DFT results

1. SiH₂F(a) → SiHF(a) + H(a) on the Ru(0001) facet: RPBE//rev-vdW-DF2 barrier height from the adsorbed reactant to the transition state 0.02 eV
2. gas-phase dissociation Mg(NH2)(NEt2)⁻ → Mg(NEt2) + NH2⁻: ωB97M-V//ωB97X-D3(BJ) (remark: not checked against measurements) energy of dissociation at 0 K 3.09 eV
3. Si(111), with one CH3 on each top Si atom, etch step (*Si)3Si(CH3) + H2O(g) → (*Si)2Si(CH3)(OH) + *SiH (H2O breaking the Si-Si back bond), 1.15 nm² cell: transition-state theory on HSE06-D3(BJ)//r²SCAN+rVV10 with a CCSD(T) cluster correction (remark: r2SCAN+rVV10 missed its lab check on barriers) log10 of the reaction rate per free site in s⁻¹ from the gas phase at 1 Torr and 25 °C -46.6, log10 of the reaction rate per free site in s⁻¹ from the gas phase at 1 Torr and 250 °C -25.8, log10 of the reaction rate per free site in s⁻¹ from the gas phase at 1 Torr and 600 °C -14.6
4. TiCl₄ + SiI₃ → TiCl₃ + SiClI₃ reaction with all species adsorbed on Si-terminated TiSi₂(111) in the C54 structure: rev-vdW-DF2 (remark: this method missed its lab check; further bonds break past the saddle; the top lies below the separated reactants or products) activation energy Ea (reference: reactants adsorbed separately) 0.75 eV
5. wurtzite AlN co-doped with Zn (4.17% of cation sites) and Si (4.17% of cation sites), relaxed lattice parameters and positions (zero stress), one Al₄₄Zn₂Si₂N₄₈ SQS, no configurational averaging: PBEsol static dielectric tensor component ε11 = ε22 at constant strain (3 ∥ c) 8.42, ε33^S (static) 9.94
6. zinc-blende Si₀.₅Ge₀.₅ [F4̄3m], carbon–hydrogen complex (C_Si–Hᵢ), an ordered alloy, charge 0, spin 1/2, about C3v symmetry, nucleus: Si with 4 Ge at 2.39 to 2.40 Å, 5.81 Å from the atom with the most spin, mean of 3 alike: DD-PBE0 on HSE06 geometries (remark: the isotropic part lacks core polarization) A_iso(²⁹Si) -27.8 MHz, ²⁹Si anisotropic hyperfine parameter b (with A∥ = a + 2b) -2.79 MHz
7. α-Si₃N₄ [P31c], magnesium substituting for silicon, 6c site, 4-fold coordinated by nitrogen, average site–N distance 1.73 Å: HSE06 closest magnesium–nitrogen distance, charge state -1 1.90 Å, displacement of Mg from the lattice site in charge state -1 0.06 Å, closest magnesium–nitrogen distance, charge state -2 1.92 Å, displacement of Mg from the lattice site in charge state -2 0.04 Å
8. decomposition of an adsorbed C6 chain to adsorbed CCCC and adsorbed C2 on the (110) surface of molybdenum, chain-C6: a chain of bare carbon atoms: optB88-vdW//rev-vdW-DF2 (remark: not checked against measurements) reaction energy with each species adsorbed separately -0.94 eV
9. the gas-phase dissociative ionization e⁻ + NbO(NH2)3 → Nb(NH2)3⁺ + O + 2 e⁻: ωB97M-V//ωB97X-D3(BJ) (remark: not checked against measurements; a structure keeps a stray imaginary mode) thermodynamic threshold energy at 0 K 13.60 eV
10. amorphous In-Ga-Zn oxide (In:Ga:Zn = 5:1:6), O atom (bonded to 1 In, 1 Ga and 2 Zn at 1.84 to 2.21 Å), defect-free, quenched sample 2: r²SCAN with semicore states (remark: such values missed their lab check; a learned potential made the glass) nuclear quadrupole coupling constant C_Q of ¹⁷O -2.89 MHz
11. a-Al₂O₃ slab with 7.2 surface OH per nm², reaction O-H* + HfCl4 → O-HfCl3* + HCl at a full inhibitor layer of acetic acid (bound by AcOH + OH* → C2H3O2* + H2O; 5.4 per nm²), less one molecule per cell,, supercell area of 1.11 nm²: HSE06-D3(BJ)//r²SCAN+rVV10 (remark: not checked against measurements; one patch of a glass that a learned potential made; the reference layer relaxed to a lower form; the slab has a lower form) transition-state energy relative to the separated reactants 0.13 eV, Ea from the adsorbed state 1.93 eV, transition-state destabilization by the inhibitor (positive if raised), inhibited minus uninhibited surface at their respective best sites 2.01 eV, net reaction energy with reactants and products at infinite separation -0.48 eV
12. a-SiO₂ slab with 4.1 surface OH per nm², reaction O-H* + IiPr → O* and (IiPr·H)* (IiPr = 1,3-diisopropylimidazol-2-ylidene), 1.45 nm² slab cell, gas phase at 10 Pa: transition-state theory on HSE06-D3(BJ)//r²SCAN+rVV10 (remark: r2SCAN+rVV10 missed its lab check on sticking probabilities; no saddle was found; one patch of a glass that a learned potential made; the product can fall back, so it assumes a further step that takes 1 s; the reference surface relaxed to a lower form; the slab has a lower form) log10 of the net turnover frequency in s⁻¹ at 150 °C, neglecting competing reactions 4.3, log10 of the net turnover frequency in s⁻¹ at 250 °C, neglecting competing reactions 4.3, log10 of the net turnover frequency in s⁻¹ at 350 °C, neglecting competing reactions 3.9, log10 of the net turnover frequency in s⁻¹ at 450 °C, neglecting competing reactions 1.5
13. SiO2 on the polar faces of 4H-SiC, O atom (bonded to 1 Si at 1.53 Å; 0.0 Å from the defect's centre; 3.4 Å into the amorphous SiO2 from the interface at the Si face (0001) of 4H-SiC) at an O dangling bond (backed by one Si) (charge -1; 3.4 Å into the amorphous SiO2 from the interface at the Si face (0001) of 4H-SiC) in a stack: PBEsol ΔSCF on HSE06 geometries (remark: atoms' shifts narrowly missed their lab check; one small model of the interface) O 1s core-level shift with respect to the mean binding energy in the interior of a-SiO₂ without the defect -5.03 eV, initial-state contribution to the O 1s core-level shift relative to the mean line position inside defect-free amorphous SiO₂ -4.37 eV, core-hole relaxation contribution to the O 1s chemical shift vs. the defect-free a-SiO₂ interior average -0.66 eV
14. amorphous gallium zinc oxide with an atomic Ga:Zn ratio of 1:5, Zn atom (bonded to 3 O at 1.84 to 1.91 Å), quenched sample no. 2, free of defects: LAK on r²SCAN geometries (remark: such values missed their lab check; a learned potential made the glass) QCC C_Q for Zn-67 59.7 MHz
15. interstitial hydrogen in amorphous gallium zinc oxide (Ga:Zn = 2:1), 168-atom model no. 7: DD-PBE0 + transition-state theory with r²SCAN prefactors (remark: a learned potential made the glass; the activation energy is too high, to judge by measurements) log10 D (cm²/s) at 100 °C, q = +1 -17.7, log10 D (cm²/s) at 200 °C, q = +1 -14.4, log10 D (cm²/s) at 300 °C, q = +1 -12.2, log10 D (cm²/s) at 400 °C, q = +1 -10.6
16. fcc Ir(100) slab with one F adsorbate atom per surface supercell, surface area per cell: 118 Å²: r²SCAN + Boltzmann transport (remark: this method missed its lab check) diffuse scattering fraction 1 - p (0 for specular scattering) 0.383, resistivity increase due to surface scattering times film thickness, per surface, for thick films 2.84 μΩ cm nm, σ_diff per defect 13.7 Å², increase in ρt over the clean surface, normalized to 1 defect per nm² 1.02 μΩ cm nm
17. aqueous scission of the silicon–nitrogen bond in Si(NH₂)₃-N(CH₃)₂ (a molecular model for SiCN) by HF in the presence of H₃O⁺, associative route in 1 M pre-associated etchant with 3 extra explicit solvent waters: PBE0-D3(BJ)/SMD//B3LYP-D4 (remark: this method missed its lab check) G(reactant complex) − G(separated reactants) at 25 °C -61.4 kJ/mol, ΔG_TS1 relative to the sum of the isolated reactants (Si–F bond making, T = 25 °C) -44.2 kJ/mol, Gibbs free energy of the intermediate (adduct) relative to the separated reactants at 25 °C -130.6 kJ/mol, G_rel(TS2) at 25 °C (Si–N bond rupture, isolated reactants = 0) -86.3 kJ/mol, ΔGPC relative to isolated reactants (T = 25 °C) -210.4 kJ/mol
18. amorphous indium zinc oxide with an atomic In:Zn ratio of 1:5, O atom (bonded to 4 Zn; 3.09 Å from the defect) at an O vacancy (charge 0; the missing O was bonded to 4 Zn; nearest metals Zn at 1.7 Å, Zn at 1.9 Å, Zn at 2.1 Å, Zn at 2.8 Å and Zn at 2.9 Å): HSE06 on r²SCAN geometries (remark: such values missed their lab check; a learned potential made the glass; it may ionize in a larger cell) nuclear quadrupole coupling constant C_Q of ¹⁷O 3.43 MHz
19. gaseous SnFI2, name: fluorodiiodotin: CCSD(T)//ωB97X-D3(BJ) (remark: not checked against measurements; probably a little low, as the bonds to iodine come out too short) vertical electron affinity 3.24 eV, vertical photodetachment energy of the anion 4.15 eV
20. the gas-phase protolysis TiCl4 + (CH3)3CNH2 → Ti((CH3)3CNH)Cl3 + HCl: ωB97M-V//ωB97X-D3(BJ) (remark: this method missed its lab check on activation energies) activation enthalpy ΔH‡ at 298 K for the singlet pathway from isolated reactants 53.8 kJ/mol
21. bare (100)-oriented TiN relative to amorphous Si₃N₄ with surface group densities of 4.3 nm⁻² for NH₂ and 4.3 nm⁻² for NH, initial uptake of bis(ethylcyclopentadienyl)ruthenium after the inhibitor thiophene (100 Pa; a layer with a one-molecule gap in each cell wherever it stays), precursor partial pressure 10 Pa: transition-state theory on r²SCAN+rVV10 (no better than guessing on published processes) (remark: this method missed its lab check on sticking probabilities; first steps on ideal surfaces, not a film's selectivity; one patch of a glass that a learned potential made; the limits are for a further step that takes 1 s or no time; the slab has a lower form; this approach missed its lab check on selectivity) lower limit of lg(r_TiN(100)/r_Si₃N₄) at 150 °C 16.6, lower limit of lg(r_TiN(100)/r_Si₃N₄) at 250 °C 13.5, upper limit of lg(R_TiN(100)/R_Si₃N₄) at T = 150 °C 21.8, upper limit of lg(R_TiN(100)/R_Si₃N₄) at T = 250 °C 17.7
22. H_i in a-In-Ga-Zn-O (In:Ga:Zn = 3:1:2), charge -1, hydroxyl O bonded to Zn at 2.00 Å and In at 2.15 and 2.46 Å, next O at 1.75 Å from H: r2SCAN (remark: a learned potential made the glass; this method's wavenumbers just missed their lab check) O-H stretching frequency in the harmonic approximation 3308 cm^-1, O-H bond length 0.983 Å, q_Bader(H) 0.60 e
23. wurtzite AlN (0001) slab model (space group P63mc, 10 cation layers, no substrate), 3 each of F⁻ and H⁺ adsorbed on the positive and negative surfaces, respectively, per 2×2 cell of 33 Å²: r²SCAN+rVV10 (remark: not checked against measurements) surface stress σs parallel to the 6.20 Å side of the cell (+ tensile, − compressive) 2.49 N/m, surface stress perpendicular to the 6.20 Å cell edge (tensile positive) 0.76 N/m, magnitude of the surface stress fxy (x along the 6.20 Å cell edge) 0.00 N/m
24. Cu [Fm3̄m], substitutional Sb on the Cu site at the (111) extrinsic stacking fault: PBEsol on r²SCAN geometries (remark: not checked against measurements) E_seg at the site nearest the fault plane, negative for binding -0.145 eV
25. gas-phase reaction CdI2 → CdI + I: ωB97M(2)//PBE0-D3(BJ) bond dissociation energy at 298 K (as an enthalpy) 283.0 kJ/mol
26. reaction CBr₂I₂(g) + e⁻ → CBrI₂⁺(g) + Br⁻(g) + e⁻: CCSD(T)//ωB97X-D3(BJ) (remark: not checked against measurements) thermodynamic threshold energy at 0 K 6.49 eV
27. gas-phase reaction PH3 + H2O → PH2(OH) + H2: ωB97M(2)//PBE0-D3(BJ) (remark: not checked against measurements; the barrier from the reactants' complex may be much higher) ΔH^‡ at 298 K for one step, referenced to isolated reactants 280.0 kJ/mol
28. IrAl [Pm3̄m], random distribution of Ir on the Al sublattice, 6% of Al sites, equivalent to 2.8 per 100 total lattice sites: r²SCAN on PBEsol geometries (remark: a cell changed shape, which a film might not allow) density of states at the Fermi level 0.24 states/(eV atom)
29. CH₃CH(CH₃)O(a) → CH₃C(CH₃)O(a) + H(a) on the Ni(111) facet: harmonic transition-state theory on RPBE//rev-vdW-DF2 log10 of the forward rate constant in s⁻¹ at 200 °C 3.7, log10 of the forward rate constant in s⁻¹ at 300 °C 5.3, log10 of the forward rate constant in s⁻¹ at 400 °C 6.5, log10(k_rev/s⁻¹) at 300 °C, per site at unit coverages 8.7
30. O in place of one Al atom 2.4 Å below the Al(111) surface, O relaxes off the site: rev-vdW-DF2 (remark: this method missed its lab check on pure metals; metastable, as the impurity lies lower away from the site) substitution energy of O for Al (O referenced to gas-phase H₂O minus H₂, Al to solid Al) -0.92 eV, impurity segregation energy, E(this site) − E(same site type 4.7 Å deep) -0.16 eV
31. elementary step cyclo[CH(O)CHCH₂CH₂CHCH]* → 1,3-CHD* + O* over Rh(211), chd: 1,3-cyclohexadiene: optB88-vdW//rev-vdW-DF2 (remark: the same calculation in rev-vdW-DF2 missed its lab check) barrier height from the adsorbed reactant to the transition state 0.40 eV
32. 2nd TS of In-O scission in In₂O₃ wet etching (etchant HCl, water solvent, cluster model In(OH)F(H₂O)-OIn(OH)₂(H₂O)), 3 further explicit waters, etchant at 1 mol/L, its parts already together, a path on which the metal first binds the new group; at this point: In-O breaks: ωB97M-V/SMD//B3LYP-D4 Wiberg bond order (WBO) of the indium–oxygen bond to the leaving group 0.08, intrinsic atomic orbital (IAO) charge on the In center 1.50 e, IAO partial charge of the leaving oxygen atom -0.92 e